With r2SCAN+D3(BJ)-ATM+SOC, we obtain for Ti3HfC3N (Amm2) (on the lattice of Ti3NbC3N) a density of states within about 0.2 eV of the Fermi level of 0.205 states/eV per atom.
With r2SCAN meta-GGA, we obtain for Lu2AlGaN4 (C2/m) a hole mass (harmonic mean over directions) of 0.474 m_e.
With DFT-LDA, we obtain for VAu4 (I4/mmm) (-1.5% biaxial strain in the (001) plane) a density of states within about 0.2 eV of the Fermi level of 0.585 states/eV per atom, an energy relative to the unstrained cell of 2.913 meV/atom and a mean in-plane stress, positive in tension of -1.839 GPa.
Calculations on AgGaGeSe4 (I-4) (+2.4% uniaxial strain along [100], other dimensions held) with r2SCAN meta-GGA (remark: without LO-TO splitting) yield a highest zone-center phonon frequency of 268 cm⁻¹.
With DFT-LDA, we obtain for SrB2PtO6 (R-3) a calculated smallest direct gap of 2.394 eV.
With MACE-MPA-0 (machine-learned potential), we obtain for Rb2BaSrI6 (R3) a bulk modulus of 14 GPa.
With PET-OMat-S (machine-learned potential), we obtain for Cd5Hg2S6Se (Imm2) (-2% uniaxial strain along [100]) a volume of 26.7 Å³ per atom.
Experiment gives SnTe (Fm-3m) a zone-centre TO phonon of 3.2 meV, or 25.8 cm⁻¹ (rock salt, 4 K). With PBEsol+SOC, we obtain for rock-salt SnTe (Fm-3m) (remark: without LO-TO splitting) a highest zone-center phonon frequency of 23 cm⁻¹.